| compound | system | theory | remark | result |
|---|---|---|---|---|
| Mo(110) (clean surface) | reaction [C4H9S]* + MoOF4 → F* + [C4H9S]MoOF3* at a full inhibitor layer of butanethiol (bound by BuSH → C4H9S* + ½ H2; 5.9 per nm²), surface cell area 1.54 nm², p = 10 Pa | transition-state theory on optB88-vdW//r2SCAN+rVV10 | not checked against measurements; from a constrained structure, not a true saddle; the adsorbed precursor is ionized, so this holds only at about one per cell; the product can fall back, so it assumes a further step that takes 1 s; the top may be a constrained point on the way into the layer; with estimated vibrations | log10 of the net rate per site in s⁻¹ at 250 °C, for this reaction in the absence of competing ones -10.8; log10 of the net rate per site in s⁻¹ at 400 °C, for this reaction in the absence of competing ones -11.3; log10 of the net rate per site in s⁻¹ at 550 °C, for this reaction in the absence of competing ones -11.7 |
| bare TiN(100) | reaction [C4H9S]* + Ru(dmbd)(CO)3 → [C4H9S]Ru(dmbd)(CO)2* + CO (Ru(dmbd)(CO)3 = tricarbonyl(2,3-dimethylbutadiene)ruthenium) at a full inhibitor layer of butanethiol (bound by BuSH → C4H9S* + ½ H2; 5.6 per nm²), less one molecule per cell,, 1.78 nm² cell, gas at 10 Pa | transition-state theory on rev-vdW-DF2//r2SCAN+rVV10 | not checked against measurements; a spectator ligand has slipped on or left its metal; from a constrained structure, not a true saddle; its electronic state is in doubt; the reference layer relaxed to a lower form; the separated products may be too high; with estimated vibrations | log10 of the net rate per site in s⁻¹ at 150 °C, for this reaction in the absence of competing ones -34.7; log10 of the net rate per site in s⁻¹ at 250 °C, for this reaction in the absence of competing ones -28.7; log10 of the net rate per site in s⁻¹ at 350 °C, for this reaction in the absence of competing ones -24.7 |
| Cu(111) (clean surface) | reaction Si(nPr)(OMe)3 → C6H15O3Si* + H* (by C-H scission; Si(nPr)(OMe)3 = trimethoxy(propyl)silane), surface cell area 1.48 nm², p = 10 Pa | transition-state theory on optB88-vdW//r2SCAN+rVV10 | r2SCAN+rVV10 missed its lab check on sticking probabilities; assumes that the H is carried off; with estimated vibrations | log10 of the net rate per site in s⁻¹ at 150 °C, for this reaction in the absence of competing ones -6.9; log10 of the net rate per site in s⁻¹ at 250 °C, for this reaction in the absence of competing ones -6.1; log10 of the net rate per site in s⁻¹ at 350 °C, for this reaction in the absence of competing ones -5.5; log10 of the net rate per site in s⁻¹ at 450 °C, for this reaction in the absence of competing ones -5.0 |
| amorphous Al₂O₃ with 7.2 OH per 100 Å² of surface | reaction HBpin → B(pin)* + H* (HBpin = pinacolborane), surface cell area 1.11 nm², p = 10 Pa | transition-state theory on ωB97M-V//r2SCAN+rVV10 | r2SCAN+rVV10 missed its lab check on sticking probabilities; includes a surface proton's move; one patch of a glass that a learned potential made; the product can fall back, so it assumes a further step that takes 1 s; the product is barely a minimum; the slab has a lower form; with estimated vibrations | log10 of the net rate per site in s⁻¹ at 150 °C, for this reaction in the absence of competing ones -8.9; log10 of the net rate per site in s⁻¹ at 250 °C, for this reaction in the absence of competing ones -9.1; log10 of the net rate per site in s⁻¹ at 350 °C, for this reaction in the absence of competing ones -10.0; log10 of the net rate per site in s⁻¹ at 450 °C, for this reaction in the absence of competing ones -10.7 |
| β-Si3N4(0001) with 6.0 OH and 6.0 NH per nm² | reaction O-H* + Hf(NMe2)4 → O-Hf(NMe2)3* + HNMe2 (Hf(NMe2)4 = tetrakis(dimethylamido)hafnium) at a full inhibitor layer of (dimethylamino)trimethylsilane (bound by SiMe3(NMe2) + H* → SiC3H9* + C2H7N; 2.0 per nm²), 1.50 nm² cell, gas at 10 Pa | transition-state theory on optB88-vdW//r2SCAN+rVV10 | not checked against measurements; from a constrained structure, not a true saddle; the slab has a lower form; with estimated vibrations | log10 of the net rate per site in s⁻¹ at 150 °C, for this reaction in the absence of competing ones -8.8; log10 of the net rate per site in s⁻¹ at 250 °C, for this reaction in the absence of competing ones -7.7; log10 of the net rate per site in s⁻¹ at 350 °C, for this reaction in the absence of competing ones -6.9 |
| amorphous SiO₂ with 4.1 OH per 100 Å² of surface | reaction O-H* + WF6 → O-WF5* + HF at a full inhibitor layer of (dimethylamino)trimethylsilane (bound by SiMe3(NMe2) + H* → SiC3H9* + C2H7N; 2.8 per nm²), less one molecule per cell,, surface cell area 1.45 nm², p = 10 Pa | transition-state theory on rev-vdW-DF2//r2SCAN+rVV10 | not checked against measurements; one patch of a glass that a learned potential made; the slab has a lower form; with estimated vibrations | log10 of the net rate per site in s⁻¹ at 250 °C, for this reaction in the absence of competing ones -8.0; log10 of the net rate per site in s⁻¹ at 400 °C, for this reaction in the absence of competing ones -6.2; log10 of the net rate per site in s⁻¹ at 550 °C, for this reaction in the absence of competing ones -5.1 |
| amorphous TiO₂ with 4.1 OH per 100 Å² of surface | reaction O-H* + Ru(tmm)(CO)3 → O-Ru(CO)3(tmm·H)* (Ru(tmm)(CO)3 = tricarbonyl(trimethylenemethane)ruthenium) at a full inhibitor layer of bis(dimethylamino)dimethylsilane (bound by SiMe2(NMe2)2 + H* → SiC4H12N* + C2H7N; 2.0 per nm²), surface cell area 1.46 nm², p = 10 Pa | transition-state theory on optB88-vdW//r2SCAN+rVV10 | not checked against measurements; an unconfirmed saddle; one patch of a glass that a learned potential made; the product can fall back, so it assumes a further step that takes 1 s; with estimated vibrations | log10 of the net rate per site in s⁻¹ at 150 °C, for this reaction in the absence of competing ones -9.5; log10 of the net rate per site in s⁻¹ at 250 °C, for this reaction in the absence of competing ones -10.2; log10 of the net rate per site in s⁻¹ at 350 °C, for this reaction in the absence of competing ones -10.8 |
| Ru(0001) (clean surface) | reaction [C4H6O]H* + RuO4 → [C4H6O]ORuO2(OH)* at a full inhibitor layer of butanal (bound by butanal → C4H7O* + ½ H2; 3.8 per nm²), surface cell area 1.57 nm², p = 10 Pa | transition-state theory on r2SCAN+rVV10 | not checked against measurements; its electronic state is in doubt; the adsorbed precursor is ionized, so this holds only at about one per cell; with estimated vibrations | log10 of the net rate per site in s⁻¹ at 150 °C, for this reaction in the absence of competing ones 4.3; log10 of the net rate per site in s⁻¹ at 250 °C, for this reaction in the absence of competing ones 4.2; log10 of the net rate per site in s⁻¹ at 350 °C, for this reaction in the absence of competing ones 4.0 |
| a-MoO₃ surface (4.1 OH nm⁻²) representing the native oxide of molybdenum | reaction O-H* + Ru(EtCp)(NC4H4) → O-Ru(EtCp)* + pyrrole (Ru(EtCp)(NC4H4) = (ethylcyclopentadienyl)(pyrrolyl)ruthenium), surface cell area 1.46 nm², p = 10 Pa | transition-state theory on rev-vdW-DF2//r2SCAN+rVV10 | this method missed its lab check on sticking probabilities; an upper limit; from a constrained structure, not a true saddle; one patch of a glass that a learned potential made; with estimated vibrations | log10 of the net rate per site in s⁻¹ at 150 °C, for this reaction in the absence of competing ones 4.2; log10 of the net rate per site in s⁻¹ at 250 °C, for this reaction in the absence of competing ones 4.1; log10 of the net rate per site in s⁻¹ at 350 °C, for this reaction in the absence of competing ones 3.7; log10 of the net rate per site in s⁻¹ at 450 °C, for this reaction in the absence of competing ones 3.1 |
| amorphous HfO₂ with 6.7 OH per 100 Å² of surface | reaction O-H* + HfCl4 → O-HfCl3* + HCl at a full inhibitor layer of benzenethiol (bound by PhSH + OH* → C6H5S* + H2O; 4.2 per nm²), less one molecule per cell,, surface cell area 1.19 nm², p = 10 Pa | transition-state theory on rev-vdW-DF2//r2SCAN+rVV10 | not checked against measurements; a higher saddle may lie on the way; no saddle was found; one patch of a glass that a learned potential made; the products lie above the transition state; with estimated vibrations | log10 of the net rate per site in s⁻¹ at 150 °C, for this reaction in the absence of competing ones -4.5; log10 of the net rate per site in s⁻¹ at 250 °C, for this reaction in the absence of competing ones -3.3; log10 of the net rate per site in s⁻¹ at 350 °C, for this reaction in the absence of competing ones -2.4 |
| W(110) (clean surface) | reaction [C2H3O2]* + Hf(NMe2)4 → NMe2* + [C2H3O2]Hf(NMe2)3* (Hf(NMe2)4 = tetrakis(dimethylamido)hafnium) at a full inhibitor layer of acetic acid (bound by AcOH → C2H3O2* + ½ H2; 7.4 per nm²), surface cell area 1.48 nm², p = 10 Pa | transition-state theory on rev-vdW-DF2//r2SCAN+rVV10 | not checked against measurements; from a constrained structure, not a true saddle; the final products' energy is unknown; with estimated vibrations | log10 of the net rate per site in s⁻¹ at 150 °C, for this reaction in the absence of competing ones -94.0; log10 of the net rate per site in s⁻¹ at 250 °C, for this reaction in the absence of competing ones -77.3; log10 of the net rate per site in s⁻¹ at 350 °C, for this reaction in the absence of competing ones -66.0 |
| bare Pt(111) | reaction RuCpEt(CO)2 → C9H9O2Ru* + H* (by C-H scission; RuCpEt(CO)2 = dicarbonyl(cyclopentadienyl)(ethyl)ruthenium), 1.07 nm² cell, gas at 10 Pa | transition-state theory on r2SCAN+rVV10 | this method missed its lab check on sticking probabilities; assumes that the H is carried off; its electronic state is in doubt; with estimated vibrations | log10 of the net rate per site in s⁻¹ at 150 °C, for this reaction in the absence of competing ones 4.2; log10 of the net rate per site in s⁻¹ at 250 °C, for this reaction in the absence of competing ones 4.2; log10 of the net rate per site in s⁻¹ at 350 °C, for this reaction in the absence of competing ones 4.1; log10 of the net rate per site in s⁻¹ at 450 °C, for this reaction in the absence of competing ones 4.1 |
| amorphous Ta2O5 with 4.7 OH per nm² | reaction Hf(NEtMe)4 → Hf(NEtMe)3* + NEtMe* (Hf(NEtMe)4 = tetrakis(ethylmethylamido)hafnium), 1.27 nm² cell, gas at 10 Pa | transition-state theory on ωB97M-V//r2SCAN+rVV10 | r2SCAN+rVV10 missed its lab check on sticking probabilities; crowded by its periodic images; one patch of a glass that a learned potential made; other bonds change too; the product can fall back, so it assumes a further step that takes 1 s; the slab has a lower form; with estimated vibrations | log10 of the net rate per site in s⁻¹ at 150 °C, for this reaction in the absence of competing ones -5.0; log10 of the net rate per site in s⁻¹ at 250 °C, for this reaction in the absence of competing ones -4.1; log10 of the net rate per site in s⁻¹ at 350 °C, for this reaction in the absence of competing ones -4.9; log10 of the net rate per site in s⁻¹ at 450 °C, for this reaction in the absence of competing ones -6.7 |
| bare Si(100) in the p(2×2) buckled-dimer reconstruction | reaction PCl3 → PCl2* + Cl*, surface cell area 1.18 nm², p = 10 Pa | transition-state theory on rev-vdW-DF2//r2SCAN+rVV10 | this method missed its lab check on sticking probabilities; an upper limit; no saddle was found | log10 of the net rate per site in s⁻¹ at 150 °C, for this reaction in the absence of competing ones 4.3; log10 of the net rate per site in s⁻¹ at 250 °C, for this reaction in the absence of competing ones 4.3; log10 of the net rate per site in s⁻¹ at 350 °C, for this reaction in the absence of competing ones 4.3; log10 of the net rate per site in s⁻¹ at 450 °C, for this reaction in the absence of competing ones 4.2 |
| hydroxylated m-ZrO₂(-111) with 4.5 × 10¹⁴ bridging OH/cm² | reaction [C2H3O2]* + Hf(NMe2)4 → NMe2* + [C2H3O2]Hf(NMe2)3* (Hf(NMe2)4 = tetrakis(dimethylamido)hafnium) at a full inhibitor layer of acetic acid (bound by AcOH + OH* → C2H3O2* + H2O; 4.5 per nm²), less one molecule per cell,, surface cell area 1.33 nm², p = 10 Pa | transition-state theory on rev-vdW-DF2//r2SCAN+rVV10 | not checked against measurements; an unconfirmed saddle; in the adsorbed product the ligand only bridges to the surface; the product can fall back, so it assumes a further step that takes 1 s; with estimated vibrations | log10 of the net rate per site in s⁻¹ at 150 °C, for this reaction in the absence of competing ones -19.7; log10 of the net rate per site in s⁻¹ at 250 °C, for this reaction in the absence of competing ones -20.0; log10 of the net rate per site in s⁻¹ at 350 °C, for this reaction in the absence of competing ones -20.2 |
| Cu₂O(100) model of the Cu native oxide, with 5.6 bridging OH sites per nm² | reaction [C2H3O2]* + Ru(EtCp)2 → EtCp* + [C2H3O2]Ru(EtCp)* (Ru(EtCp)2 = bis(ethylcyclopentadienyl)ruthenium) at a full inhibitor layer of acetic acid (bound by AcOH + OH* → C2H3O2* + H2O; 5.6 per nm²), less one molecule per cell,, surface cell area 1.43 nm², p = 10 Pa | transition-state theory on optB88-vdW//r2SCAN+rVV10 | not checked against measurements; from a constrained structure, not a true saddle; the constraint may raise the top; the product can fall back, so it assumes a further step that takes 1 s; with estimated vibrations | log10 of the net rate per site in s⁻¹ at 150 °C, for this reaction in the absence of competing ones -38.4; log10 of the net rate per site in s⁻¹ at 250 °C, for this reaction in the absence of competing ones -33.9; log10 of the net rate per site in s⁻¹ at 350 °C, for this reaction in the absence of competing ones -30.8 |